Computed values

## F⁻-assisted Si–Ge bond oxidation by H2O2 in water for the Si(GeH3)(OH)2-GeH3 cluster model of SiGe, 3 extra explicit H2O, preassociated etchant at 1 mol/L, multistep oxidation
B3LYP-D4/C-PCM results
remark: this method missed its lab check; ωB97M-V's barriers for Ge and SiGe are far above those from measured etch rates
ΔG(lower → upper point) at T = 25 °C using the barrier-determining pair from ωB97M-V: 32.3 kJ/mol